Computed values

Ti4Pd3Cu4 [Immm] / r2SCAN meta-GGA / cell volume per atom: 14 Å3/atom
BaAgAsSe3 [C2/m] / r²SCAN+rVV10 / mean atoms-in-molecules (AIM) charge on Ag: 0.31 e / mean atoms-in-molecules (AIM) charge on Ba: 1.49 e / mean atoms-in-molecules (AIM) charge on As: 0.45 e / mean atoms-in-molecules (AIM) charge on Se: -0.75 e
La$_{4}$N$_{2}$Te$_{2}$S [#12] / r²SCAN+rVV10 / bulk-to-shear modulus ratio: 1.87 / longitudinal sound velocity v$_{L}$: 4.03 km s⁻¹ / transverse acoustic velocity: 2.25 km s⁻¹ / mean acoustic wave velocity: 2.50 km s⁻¹ / T$_{Debye}$: 250 K / lower limit of lattice thermal conductivity: 0.53 W m⁻¹ K⁻¹
YMgGa$_{6}$ [#123] / r2SCAN meta-GGA / Y-4d N(E$_{F}$) per eV per Y atom: 0.59 / Ga-4s N(E$_{F}$) per eV per Ga atom: 0.13 / Ga-4p N(E$_{F}$) per eV per Ga atom: 0.32